Calculated properties

| Formula | Space group | System | Method | Closest Sb···Sb contact [Å] | Shortest Sb–Al distance [Å] | Shortest Sb–Ru distance [Å] | Closest Al···Al contact [Å] | Shortest Al–Ru distance [Å] | Closest Ru···Ru contact [Å] |
|---|---|---|---|---|---|---|---|---|---|
| cubic Al1 Ru1 | Pm-3m | Sb randomly substituted for Al, 6.1 per 100 lattice sites, or 12% of the Al sites | DFT-PBEsol | 3.08 | 2.98 | 2.57 | 2.86 | 2.52 | 2.95 |